Simulation summary

Compound & Space group & Case & Functional & Remark & Result \\
\hline
gas-phase reaction TiH(NEtMe)3 → Ti(NEtMe)2 + HNEtMe & - & - & transition-state theory on ωB97M-V//PBE0-D3(BJ) & not checked against measurements; the saddle lies below the separated products; unsure, as CCSD(T) disagrees; the program warned about an electronic state; the products need a change of spin & log10 k∞ (s⁻¹) at 200 °C -8.5; log10 k∞ (s⁻¹) at 300 °C -4.6; log10 k∞ (s⁻¹) at 400 °C -1.9 \\
amorphous In-Ga-Zn oxide (In:Ga:Zn = 5:1:6) & - & O atom (bonded to 1 In and 3 Zn; 2.84 Å from the defect) at interstitial H (charge -1; as a hydroxyl; nearest metals Zn at 2.3 Å, Zn at 2.3 Å, Zn at 2.5 Å, In at 2.6 Å and Ga at 2.7 Å) & r2SCAN & such values missed their lab check; a learned potential made the glass; it may ionize in a larger cell; metals trap two of the electrons, and in HSE06 such forms are almost never as stable as charge +1; includes a lasting rearrangement of the glass; the sign means little, as η is near 1 & ¹⁷O quadrupolar coupling constant C_Q 1.93 MHz; EFG tensor asymmetry 0.96 \\
am-InGaZnO₄ & - & Zn atom (bonded to 5 O; to 6 O without the defect; 3.80 Å from the defect) at interstitial H (charge +1; as a hydroxyl; nearest metals Zn at 2.5 Å, In at 2.6 Å, Ga at 3.0 Å, In at 3.0 Å and In at 3.2 Å) & r2SCAN & not checked against measurements; a learned potential made the glass; includes a lasting rearrangement of the glass; without the cell's charged background, about 0.2 eV higher per unit of positive charge; with the core hole its sign may differ & Zn 1s binding energy shift in the initial-state approximation, relative to the Zn mean in the pristine film -0.28 eV; Zn 1s binding energy shift in the initial-state approximation, relative to the same atom without the defect 0.20 eV \\
rhodium atom replacing molybdenum in a free-standing 2H-MoSe₂ monolayer & - & - & dielectric-dependent range-separated hybrid r2SCAN & such values missed their lab check & transition level ε(+1/0) measured from the VBM 0.91 eV; transition level ε(+1/0) measured down from the CBM 1.52 eV; (+1/0) charge transition level relative to the vacuum level -5.07 eV; transition level ε(0/−1) measured from the VBM 1.81 eV; transition level ε(0/−1) measured down from the CBM 0.62 eV; (0/-1) charge transition level relative to the vacuum level -4.17 eV \\
gas-phase reaction Al(dmap)(CH3)2 → Al(CH3N(CH3)CHCH(CH3)O)(CH3) + CH4 & - & dmap: 1-dimethylamino-2-propoxide & PBE0-D3(BJ) & not checked against measurements & reaction enthalpy at 298 K 162.3 kJ/mol; ΔrS at 298 K, 1 bar 139 J/(mol K) \\
Ni2 Si1 & Pnma & stoichiometric composition & PBEsol + transition-state theory with r2SCAN vibrations & the same calculation in r2SCAN missed its lab check on diffusion in compounds; a lower path may exist & activation energy for net-transport (non-tracer) diffusion of Si along the c axis at 300 °C 3.01 eV; log₁₀(Dc / cm² s⁻¹) for net Si transport at 100 °C (non-tracer) -42.8; log₁₀(Dc / cm² s⁻¹) for net Si transport at 300 °C (non-tracer) -28.6; log₁₀(Dc / cm² s⁻¹) for net Si transport at 400 °C (non-tracer) -24.6 \\
single Au atom on freestanding pristine monolayer GaSe & - & adsorption configuration, supercell of 64 atoms excluding the adatom & r2SCAN+rVV10 & - & HOMO level, with the atom-side vacuum level as zero -5.07 eV; absolute LUMO level on the vacuum scale, atom side -4.48 eV \\
InP (F-43m) with Se on 3.7% of the P sites (7.3×10²⁰ cm⁻³) & - & periodic array of neutral dopants, at the undoped r2SCAN+rVV10 lattice, no spin-orbit coupling & HSE06 on r2SCAN geometries & not checked against measurements; the sampled k-points may miss some valleys & Fermi level relative to the conduction band minimum of the undoped host at the same electron concentration with a jellium background 1.020 eV \\
gas-phase dissociation C2H5Br⁻ (in loosely held pieces) → CH2BrCH2⁻ (as loosely held pieces) + H & - & parent molecule: bromoethane & ωB97M-V//ωB97X-D3(BJ) & not checked against measurements & ΔE of dissociation at 0 K 1.53 eV \\
Si(nPr)(OMe)3 adsorbed on Si(100)-(2×1), with one H on each dimer atom & - & coverage 0.42 per nm², intact & r2SCAN+rVV10 & - & deformation energy of the substrate 0.01 eV; adsorbate deformation energy 0.02 eV; interaction energy between the deformed adsorbate and the deformed surface -0.50 eV; nonlocal vdW term of the adsorption energy -0.39 eV \\
amorphous SiO2 with 4.1 OH per nm² & - & C atom (in C8H20HfO4; bonded to 2 H, O and C; C-O 1.45 Å, C-C 1.51 Å) of reacted Hf(OEt)4 (split into C6H15HfO3 (on O) and C2H5O (on Si)), coverage 0.34 per nm² & HSE06 ΔSCF on r2SCAN+rVV10 geometries & its lab check passed, but had no case like this; one small patch, and a learned potential made the glass; the surface is metastable, as it has a lower form; other products may be lower & C 1s binding energy (referenced to the vacuum level of the adsorbate-free surface, calibrated to one measured line) 292.28 eV \\
substrate-free Hf₀.₅Zr₀.₅O₂ film with a thickness of 3 cation layers, cut parallel to the (111) plane of the polar Pca21 crystal & - & 4 H₂O adsorbed for every 45 Å² of each face, alternately stacked Hf and Zr planes, polar direction parallel to c & HSE06 on r2SCAN+rVV10 geometries & this method missed its lab check; some molecules are loosely bound and turn easily; sensitive to the arrangement of H; the k-mesh can miss a band edge & bulk-referenced ionization potential of the positively polarized surface 6.22 eV; ionization energy (IE) from the bulk VBM at the face with negative polarization charge 8.70 eV \\
amorphous Al₂O₃ film surface with an areal OH density of 7.2/nm² & - & reaction O-H* + Hf(NMe2)4 → O-Hf(NMe2)3* + HNMe2 (Hf(NMe2)4 = tetrakis(dimethylamido)hafnium) at a full inhibitor layer of acetic acid (bound by AcOH + OH* → C2H3O2* + H2O; 5.4 per nm²), surface cell area 1.11 nm², p = 10 Pa & transition-state theory on ωB97M-V//r2SCAN+rVV10 & not checked against measurements; a surface atom is drawn up, over an unknown barrier; one patch of a glass that a learned potential made; the reference layer relaxed to a lower form; the slab has a lower form; with estimated vibrations & log10(net TOF / s⁻¹) at 150 °C, without competing reactions -18.9; log10(net TOF / s⁻¹) at 250 °C, without competing reactions -16.3; log10(net TOF / s⁻¹) at 350 °C, without competing reactions -14.5 \\
polar orthorhombic (Pca21) ZrO₂ with Sc on 6.25% of the cation sites and compensating vacancies on 1.56% of the O sites & - & (111)-oriented film at +2% epitaxial strain, biaxial, one Zr₃₀Sc₂O₆₃ special quasirandom structure, uniform switching through the t-phase & PBEsol & not checked against measurements & ferroelectric switching barrier 25.0 meV per formula unit; E_reversed − E_initial (dopants fixed in place) 7.3 meV per formula unit; half the switched polarization along c 44.7 μC/cm2 \\
single Ni adatom on freestanding graphene with a six-atom vacancy where one complete ring is removed & - & at the site where it adsorbs & r2SCAN+rVV10 & this method missed its lab check & distance from the sheet's mid-plane 0.00 Å \\
F-43m 3C-SiC with B impurities filling 3.12% of the C sites (N_B = 1.5×10²¹ cm⁻³) & - & periodic charge-neutral doping, pristine r2SCAN lattice constants, SOC not included & HSE06 on r2SCAN geometries & not checked against measurements; its carriers are neither clearly free nor bound & CBM shift upon doping, with host-core alignment 0.067 eV; unfolded weight at the conduction band edge Ec 99 %; B character at the bottom of the conduction band 1.1 %; CB edge exchange splitting (minority spin minus majority spin) 0.005 eV \\